| Formula | Space group | Functional | Remark | Result |
|---|---|---|---|---|
| Mn5O8 | C2/m | r2SCAN | - | spin-phonon shift Δωs-ph at q = 0 22 cm-1; lowest Γ-point optical phonon frequency across both magnetic orders 173 cm-1 |
| Cr2Ca5N7 | P-1 | r2SCAN | - | mean atomic volume 14.1 Å^3/atom |
| Mn3NiY4O12 | P-1 | r2SCAN | without scattering by electrons or spins | lattice thermal conductivity κa at 300 K from r2SCAN BTE calculations 6.25 W/(m K); lattice thermal conductivity along the b axis at 300 K (BTE, r2SCAN) 5.67 W/(m K); κph ∥ c (300 K, BTE, r2SCAN) 6.05 W/(m K); mean κ_lat at 300 K with no phonon–isotope scattering (r2SCAN phonon BTE) 6.00 W/(m K); lattice contribution to the thermal conductivity at 300 K, maximized over direction (Boltzmann equation, r2SCAN functional) 6.28 W/(m K) |
| Ta3O8 | Pmma | r²SCANh | - | heat of formation -2.85 eV per atom |